Computed values

amorphous Zn73Hf19In8 oxide
functional: r2SCAN+rVV10
remark: a learned potential made the glass
electronic dielectric constant: 4.19
static dielectric constant: 14.4

melt-quenched amorphous S$_{0.58}$Se$_{0.24}$Ge$_{0.18}$
functional: r2SCAN+rVV10
remark: a learned potential made the glass
electronic dielectric constant: 5.05
static dielectric constant: 6.18

melt-quenched amorphous Nb$_{0.62}$Ti$_{0.2}$Al$_{0.11}$Si$_{0.07}$O$_{2.25}$
functional: r2SCAN+rVV10
remark: a learned potential made the glass
electronic dielectric constant: 4.48
static dielectric constant: 21.7

melt-quenched amorphous silicon yttrium oxynitride (Si$_{0.77}$Y$_{0.23}$O$_{1.442}$N$_{0.295}$)
functional: r2SCAN+rVV10
remark: a learned potential made the glass
electronic dielectric constant: 2.91
static dielectric constant: 8.15

melt-quenched amorphous silicon oxynitride (SiO$_{1.505}$N$_{0.33}$)
functional: r2SCAN+rVV10
remark: a learned potential made the glass
electronic dielectric constant: 2.47
static dielectric constant: 4.57

SiBON glass (20.4 at.% Si, 16.7 at.% B, 56.5 at.% O and 6.3 at.% N)
functional: r2SCAN+rVV10
remark: a learned potential made the glass
electronic dielectric constant: 2.25
static dielectric constant: 3.85

melt-quenched amorphous Si$_{0.65}$Ge$_{0.15}$B$_{0.11}$La$_{0.09}$O$_{1.9}$
functional: r2SCAN+rVV10
remark: a learned potential made the glass
electronic dielectric constant: 2.39
static dielectric constant: 5.45

melt-quenched amorphous hafnium aluminum oxynitride (Hf$_{0.72}$Al$_{0.28}$O$_{0.744}$N$_{0.744}$)
functional: r2SCAN+rVV10
remark: a learned potential made the glass
electronic dielectric constant: 5.40
static dielectric constant: 21.8